Calculated properties

According to r²SCAN, Ca3ZnAl4O10 (space group Pca21) has an electron effective mass along the a axis of 0.46 mₑ, an electron effective mass along the b axis of 0.46 mₑ and an electron effective mass m$_e$* along the c direction of 0.47 mₑ. According to r2SCAN+rVV10, Ba$_5$Sb$_2$OSe (space group P4/mmm, tetragonal) has an effective mass of electrons in the (001) plane of 0.22 mₑ and an electron effective mass m$_e$* along the c direction of 0.96 mₑ. According to r²SCAN, Li$_3$Bi$_2$PuSe$_6$ (space group C2/m, monoclinic) has an electron effective mass along the b axis of 9.0 mₑ, an electron effective mass along the a axis of 10 mₑ and an out-of-plane (⊥ ab) electron effective mass m* of 49 mₑ. According to r2SCAN+rVV10, K$_2$Cu$_2$PdCl$_6$ (space group C2/m, monoclinic) has an electron effective mass along the b axis of 1.1 mₑ and an electron effective mass m$_e$* along the c direction of 2.7 mₑ. According to r²SCAN, BaCaCr2O8 (space group P-3m1) has an effective mass of electrons in the (001) plane of 4.1 mₑ and an electron effective mass m$_e$* along the c direction of 8.9 mₑ. According to r²SCAN, SrCa2MoN4 (space group Pbca) has an electron effective mass along the a axis of 0.96 mₑ, an electron effective mass m$_e$* along the c direction of 1.8 mₑ and an electron effective mass along the b axis of 6.0 mₑ. According to r2SCAN+rVV10, La$_3$ScSe$_6$ (space group Pnnm, orthorhombic) has an electron effective mass m$_e$* along the c direction of 0.36 mₑ, an electron effective mass along the b axis of 0.59 mₑ and an electron effective mass along the a axis of 0.69 mₑ. At the r²SCAN level, In3O2F5 (space group Pnma) shows an electron effective mass along the a axis of 0.29 mₑ, an electron effective mass along the b axis of 0.29 mₑ and an electron effective mass m$_e$* along the c direction of 0.32 mₑ. At the r2SCAN+U level, Ba$_3$CeCr$_2$O$_9$ (space group C2, monoclinic) shows an electron effective mass along the b axis of 12 mₑ and an electron effective mass along an axis tilted 18 degrees from [101] of 34 mₑ. According to r²SCAN, Cu$_2$ZnGeTeS$_3$ (space group Cm, monoclinic) has an electron effective mass along the b axis of 0.16 mₑ, an effective electron mass at 2° to the c direction of 0.18 mₑ and an electron effective mass at 2° from the normal to the bc plane of 0.21 mₑ. At the r²SCAN level, Rb$_2$PaUO$_6$ (space group P4/mmm, tetragonal) shows an effective mass of electrons in the (001) plane of 1.7 mₑ. At the r²SCAN level, Ra3IrO6 (space group C2/m) shows an electron effective mass along the b axis of 1.1 mₑ, an effective electron mass at 4° to the c direction of 1.6 mₑ and an electron effective mass at 4° from the normal to the bc plane of 7.4 mₑ. At the r2SCAN+U level, Sr$_2$NiPdO$_5$ (space group Cmc2$_1$, orthorhombic) shows an electron effective mass along the a axis of 0.76 mₑ, an electron effective mass m$_e$* along the c direction of 1.3 mₑ and an electron effective mass along the b axis of 25 mₑ. According to r2SCAN+rVV10, RbGeAs (space group R3m, rhombohedral) has an effective mass of electrons in the (001) plane of 0.13 mₑ and an electron effective mass m$_e$* along the c direction of 0.14 mₑ. At the r²SCAN level, Ag2TiI6O18 (space group R-3) shows an effective mass of electrons in the (001) plane of 1.9 mₑ and an electron effective mass m$_e$* along the c direction of 4.0 mₑ. According to r2SCAN+rVV10, C15H10Cl2N2O2 (space group P-1) has an electron effective mass along an axis tilted 16 degrees from [1−10] of 1.6 mₑ and an electron effective mass along an axis tilted 10 degrees from [110] of 11 mₑ. At the r²SCAN level, LiGaF$_4$ (space group Cmmm, orthorhombic) shows an electron effective mass m$_e$* along the c direction of 0.55 mₑ, an electron effective mass along the a axis of 0.64 mₑ and an electron effective mass along the b axis of 0.79 mₑ. At the r²SCAN level, La$_2$ZnRuO$_6$ (space group P2$_1$/m, monoclinic) shows an effective electron mass at 5° to the c direction of 9.0 mₑ, an electron effective mass along the b axis of 9.3 mₑ and an electron effective mass at 5° from the normal to the bc plane of 16 mₑ. At the r2SCAN+rVV10 level, monoclinic UY2K3S6 (space group C2/m, No. 12) shows an electron effective mass along the a axis of 0.40 mₑ, an electron effective mass along the b axis of 0.41 mₑ and an out-of-plane (⊥ ab) electron effective mass m* of 0.71 mₑ. According to r²SCAN, Cu15Nb2V3S20 (space group P-42m) has an effective mass of electrons in the (001) plane of 2.1 mₑ. According to r2SCAN+rVV10, CsSmHgTe3 (space group Cmcm) has an electron effective mass along the a axis of 0.22 mₑ, an electron effective mass m$_e$* along the c direction of 0.35 mₑ and an electron effective mass along the b axis of 0.55 mₑ. According to r2SCAN+U+rVV10, Ca$_2$MnBr$_6$ (space group P-31m, trigonal) has an effective mass of electrons in the (001) plane of 1.6 mₑ. According to r2SCAN+rVV10, C$_6$H$_{14}$Cl$_2$N$_2$O$_2$Zn (space group P-1, triclinic) has an electron effective mass at 4° from the a axis of 4.5 mₑ, an electron effective mass at 4° from the normal to the ab plane of 15 mₑ and a conduction-band effective mass 3° off the ac-plane normal of 41 mₑ. At the r²SCAN level, SrDy$_2$O$_4$ (space group Pnma, orthorhombic) shows an electron effective mass along the b axis of 0.54 mₑ, an electron effective mass m$_e$* along the c direction of 0.82 mₑ and an electron effective mass along the a axis of 1.3 mₑ. At the r2SCAN+rVV10 level, Cs3CeU2Te6 (space group C2/m) shows an electron effective mass along the a axis of 0.85 mₑ, an electron effective mass along the b axis of 0.85 mₑ and an out-of-plane (⊥ ab) electron effective mass m* of 1.0 mₑ. According to r²SCAN, K2CaMgF6 (space group P4/mmm) has an effective mass of electrons in the (001) plane of 0.54 mₑ and an electron effective mass m$_e$* along the c direction of 0.55 mₑ. At the r2SCAN+rVV10 level, C$_{10}$H$_9$ClN$_2$O$_4$ (space group Pc, monoclinic) shows an electron effective mass along the b axis of 5.7 mₑ, an effective electron mass at 8° to the c direction of 19 mₑ and an electron effective mass at 8° from the normal to the bc plane of 44 mₑ. According to r²SCAN, KCrH$_4$ (space group P-1, triclinic) has an electron effective mass at 10° from the a axis of 2.1 mₑ, an electron effective mass along an axis tilted 10 degrees from [01−1] of 5.3 mₑ and an electron effective mass along an axis tilted 20 degrees from [011] of 14 mₑ. According to r2SCAN+rVV10, Rb$_2$Cu$_2$PuSe$_4$ (space group C2/m, monoclinic) has an electron effective mass at 2° from the a axis of 2.2 mₑ, an electron effective mass along the b axis of 16 mₑ and an electron effective mass at 2° from the normal to the ab plane of 30 mₑ. According to r2SCAN+U, CuMgMn3O8 (space group C2/m) has an electron effective mass along the b axis of 1.5 mₑ, an effective electron mass at 10° to the c direction of 4.3 mₑ and an electron effective mass at 10° from the normal to the bc plane of 11 mₑ. At the r2SCAN+rVV10 level, Cs$_2$CuH$_3$ (space group P6$_3$/mmc, hexagonal) shows an effective mass of electrons in the (001) plane of 6.7 mₑ and an electron effective mass m$_e$* along the c direction of 0.42 mₑ. According to r2SCAN+rVV10, GaSnBr$_3$ (space group R3c, rhombohedral) has an effective mass of electrons in the (001) plane of 1.0 mₑ and an electron effective mass m$_e$* along the c direction of 1.1 mₑ.